DFT results

Formula  Case  Method  d_Si-Si (new bond, final state) [Å]  Bond distance of the new H-Si bond in the product state [Å]
clean Si(111)-2×2 with adatoms  reaction SiH2Cl2(g) → SiHCl2* + H* (dissociative adsorption; SiHCl2 goes to the Si adatom and H to the Si rest atom) at an adatom and the nearest rest atom (bare Si and bare Si), 1.54 nm² cell  r²SCAN+rVV10  2.34  1.49